Calculated properties

gas-phase reaction Ti(GeH3)(NMe2)3 → Ti(NMe2)3 + GeH3
functional: ωB97M(2)//PBE0-D3(BJ)
remark: not checked against measurements
bond dissociation enthalpy at 298 K: 257.8 kJ mol⁻¹

gas-phase reaction SiMe3(SiCl3) → SiMe3 + SiCl3
functional: ωB97M(2)//PBE0-D3(BJ)
bond dissociation enthalpy at 298 K: 351.5 kJ mol⁻¹

gas-phase reaction HfCl3(dmp) → HfCl3 + dmp, dmp: 3-dimethylaminopropyl
functional: r2SCAN-D4//PBE0-D3(BJ)
remark: not checked against measurements
bond dissociation enthalpy at 298 K: 367.5 kJ mol⁻¹

gas-phase reaction PEtCl2 → PCl2 + Et
functional: ωB97M-V//PBE0-D3(BJ)
bond dissociation enthalpy at 298 K: 289.6 kJ mol⁻¹
ΔG (298 K, 1 bar): 232 kJ mol⁻¹
ΔG (500 K, 1 bar): 193 kJ mol⁻¹
ΔG (700 K, 1 bar): 154 kJ mol⁻¹

gas-phase reaction BMe2(hmds) → BMe2 + hmds, hmds: bis(trimethylsilyl)amido
functional: r2SCAN-D4//PBE0-D3(BJ)
remark: not checked against measurements
bond dissociation enthalpy at 298 K: 494.6 kJ mol⁻¹

gas-phase reaction CoH(CO)4 → CoH(CO)3 + CO
functional: ωB97M(2)//PBE0-D3(BJ)
remark: this method missed its lab check
bond dissociation enthalpy at 298 K: 205.4 kJ mol⁻¹

gas-phase reaction MgCl(NHtBu) → MgCl + NHtBu
functional: PBE0-D3(BJ)
remark: not checked against measurements
bond dissociation enthalpy at 298 K: 302.3 kJ mol⁻¹
reaction entropy at 298 K and 1 bar: 161 J/(mol K)

gas-phase reaction GaCl2(NH2) → GaCl2 + NH2
functional: ωB97M(2)//PBE0-D3(BJ)
remark: not checked against measurements
bond dissociation enthalpy at 298 K: 369.9 kJ mol⁻¹

the gas-phase reaction WOCl4(AsH3) → WOCl4 + AsH3
functional: ωB97M-V//PBE0-D3(BJ) in PySCF
remark: this method missed its lab check
bond dissociation enthalpy at 298 K: 34.8 kJ mol⁻¹

gas-phase reaction AlCl2(NH2) → AlCl2 + NH2
functional: r2SCAN-D4//PBE0-D3(BJ)
remark: not checked against measurements
bond dissociation enthalpy at 298 K: 424.3 kJ mol⁻¹

gas-phase reaction TaCl4(NH2) → TaCl4 + NH2
functional: CCSD(T)//PBE0-D3(BJ)
remark: not checked against measurements
bond dissociation enthalpy at 298 K: 354.7 kJ mol⁻¹

gas-phase reaction BiCl2(NMe2) → BiCl2 + NMe2
functional: r2SCAN-D4//PBE0-D3(BJ)
remark: not checked against measurements
bond dissociation enthalpy at 298 K: 169.9 kJ mol⁻¹

gas-phase reaction Fe(CO)4(OH2) → Fe(CO)3(OH2) + CO
functional: r2SCAN-D4//PBE0-D3(BJ)
remark: this method missed its lab check; a ground state's spin is unsure
bond dissociation enthalpy at 298 K: 131.0 kJ mol⁻¹

gas-phase reaction B(NHtBu)3 → B(NHtBu)2 + NHtBu
functional: CCSD(T)//PBE0-D3(BJ)
remark: not checked against measurements
bond dissociation enthalpy at 298 K: 473.0 kJ mol⁻¹

gas-phase reaction MoCl2(OiPr)3 → MoCl2(OiPr)2 + OiPr
functional: r2SCAN-D4//PBE0-D3(BJ)
remark: not checked against measurements
bond dissociation enthalpy at 298 K: 282.0 kJ mol⁻¹

the gas-phase reaction SbF → Sb + F
functional: ωB97M-V//PBE0-D3(BJ)
bond dissociation enthalpy at 298 K: 405.8 kJ mol⁻¹
ΔG (298 K, 1 bar): 376 kJ mol⁻¹
ΔG (500 K, 1 bar): 356 kJ mol⁻¹
ΔG (700 K, 1 bar): 336 kJ mol⁻¹